Calculated properties

| crystal | symmetry | theory | remark | maximum zone-center phonon frequency (no LO-TO splitting) [1/cm] |
|---|---|---|---|---|
| CdY2GaO | P4/mmm | MACE-MPA-0 (machine-learned potential) | without LO-TO splitting | 341 |
| Nb4Pb3 | I4/mmm | PET-OMat-S (machine-learned potential) | without LO-TO splitting | 206 |
| IrSb | P6_3mc | PET-MAD-S 1.6 (machine-learned potential) | without LO-TO splitting | 224 |
| PbCd2SnSe4 | Pmmm | SevenNet-l3i5 (machine-learned potential) | without LO-TO splitting | 153 |